Task: estimate the r²SCAN+rVV10 result for As1 Ba3 Pd6 Sb2 in P-3m1.
Answer: field gradient Vzz (Sb) -12.0 ×10²¹ V/m², field gradient's asymmetry (Sb) 0.00, quadrupole coupling size (Sb) 158 MHz, highest NQR line (Sb) 47.4 MHz, field gradient Vzz (As) 11.4 ×10²¹ V/m² and field gradient's asymmetry (As) 0.00